Simulation summary

As3Ca2Pd4 (space group I-4m2)
functional: r2SCAN
formation energy: -0.9 eV/atom

AgC2O2 (space group C2/m)
functional: r2SCAN
V/N: 13 A^3/atom

F9Hg6PTe4 (space group P1)
functional: an independent-particle absorption spectrum (r²SCAN, shifted to HSE06's gap)
optical birefringence at 589 nm: 0.163
n(589 nm): 2.10
calculated offset of the absorption edge above E_g: 0.54 eV

H8OsSr (space group Ccce)
functional: HSE06
calculated E_g: 4.8 eV

Br3Ge2La3 (space group Cmcm)
functional: the learned potential PET-MAD, at its own relaxed structure and not DFT's
volume after relaxation with a machine learning potential: 28.88 A^3/atom
formation energy ΔE_f with structures relaxed and evaluated by a machine-learned interatomic potential: -1.573 eV/atom
ML-potential decomposition energy (negative if stable, all structures relaxed with the same potential): 100 meV atom⁻¹

CaFH (space group F-43m)
functional: r²SCAN, of the electrons alone, at long wavelengths
refractive index n: 1.646
refractive index anisotropy (Δn): 0.000

F6Li3Pb (space group R3)
functional: rev-vdW-DF2
net magnetization: 0.0 Bohr magnetons per atom

AuCu3-type MgPd3
functional: r2SCAN
density: 9.39 g/cc
signed distance to the hull of all other phases (positive above): 8 meV atom⁻¹
E_coh: 3.97 eV/atom
density of states at the Fermi level: 0.91 per eV per atom

CaHgLi (space group P-6m2)
functional: r2SCAN
V/N: 25 A^3/atom

B2Bi2O12Si3 (space group I213)
functional: r2SCAN
formation energy: -2.4 eV/atom

Cu3In2Ga (space group P6/mmm)
functional: PBEsol
resistivity of a square wire of width 8 nm at 300 K: 17.5 μΩ cm

H6LiN3Sn (space group P21/c)
functional: HSE06
calculated E_g: 3.7 eV

InPt2Sb (space group P-6m2)
functional: r2SCAN
ħω_p (r²SCAN): 6.61 eV
r2SCAN square-wire resistivity ρ (w = 8 nm, T = 300 K): 16.4 μΩ cm
phonon-limited resistivity at 77 K from the Ziman formula (r2SCAN): 2.04 μΩ cm
phonon-limited temperature coefficient of resistivity α (r2SCAN, 300 K): 0.35 % per K
τ_Drude (300 K, r2SCAN): 11.3 fs
resistivity anisotropy ρ_max/ρ_min: 3.09

LaNiGe (space group P213)
functional: r²SCAN+rVV10
net magnetization: 0.0 Bohr magnetons per atom

Te4V3 (space group C2/m)
functional: PBEsol
density: 7.48 g/cc
density of states at the Fermi level: 0.70 per eV per atom

RbTe4 (space group P21/c)
functional: r²SCAN+rVV10
net magnetization: 0.0 Bohr magnetons per atom